{"compound": "Sr3BN3", "space_group": "P4/mmm", "method": "PBEsol", "shear modulus (Hill average) [GPa]": 19.43, "Young's modulus (Hill average) [GPa]": 53.52, "elastic constant C11 [GPa]": 137.7, "elastic constant C12 [GPa]": 39.13, "elastic constant C13 [GPa]": 41.18}
{"compound": "trigonal MgS6Zn5", "space_group": "P3m1, #156", "method": "GW (G0W0@HSE06)", "theoretical band gap [eV]": 4.0}
{"compound": "cubic Ba2O6PbZr", "space_group": "Fm-3m, #225", "method": "r2SCAN+rVV10", "formation energy [eV per atom]": -2.8}
{"compound": "rhombohedral Ge2NiPtTi2", "space_group": "R3m, #160", "system": "[0001] axis strained uniaxially by -2%", "method": "PBEsol", "remark": "doubtful", "mean electronic relative permittivity": 20.79, "long-wavelength refractive index (mean over directions)": 4.559}
{"compound": "monoclinic BGaIn2P4", "space_group": "Pm, #6", "method": "HSE06", "formation energy [eV per atom]": -0.2}
{"compound": "monoclinic ordered Hf1.5Zr0.5Sb", "space_group": "C2/m, #12", "method": "HSE06", "theoretical band gap [eV]": 0.0}
{"compound": "HfZrV2Si2", "space_group": "I4mm", "method": "PBEsol", "remark": "without LO-TO splitting", "highest zone-center phonon frequency [cm⁻¹]": 381}
{"compound": "2H-tungsten(IV) sulfide", "space_group": "P6_3/mmc, #194", "system": "shear strain of +1.12% between the [11-20] and [0001] directions", "method": "r2SCAN+D3(BJ)", "theoretical smallest direct gap [eV]": 1.898, "experimental value": "unstrained WS2 (P63/mmc): smallest direct gap 1.98 eV (300 K, A exciton transition energy, exciton binding not added)"}
{"compound": "tetragonal BeHgTe4Zn2", "space_group": "P-42m, #111", "method": "r2SCAN", "density [g/cm³]": 6.184, "mean distance to the nearest neighbour [Å]": 2.573, "lattice constant a [Å]": 6.133, "lattice constant c [Å]": 6.074, "mean distance from the Hg site to its 4 nearest neighbours [Å]": 2.795}
{"compound": "tetragonal Al4HfIr5", "space_group": "P4/mmm, #123", "method": "r2SCAN", "density of states within about 0.2 eV of the Fermi level [states/eV per atom]": 0.188}
{"compound": "orthorhombic ordered Sn0.5Si0.5O2", "space_group": "Pnc2, #30", "method": "r2SCAN+D3(BJ)-ATM", "volume [Å³ per atom]": 10}
{"compound": "tetragonal IrNiRu", "space_group": "I4mm, #107", "method": "SevenNet-0 (machine-learned potential)", "formation energy [eV per atom]": 0.0}